Calculated properties

Zr2PdSb3 (P-4m2) (-1.5% biaxial strain in the (001) plane) was studied in r²SCAN, where its density of electronic states g(E) within roughly 0.2 eV on either side of the Fermi level equals 0.469 states/eV per atom, its strain-induced change in total energy equals 5.857 meV atom⁻¹ and its mean in-plane stress (negative in compression) equals -2.784 GPa. Pd3Cu5 (Cmmm) (+0.8% uniaxial strain along [001]) was studied in LDA (remark: doubtful), where its density of electronic states g(E) within roughly 0.2 eV on either side of the Fermi level equals 0.409 states/eV per atom.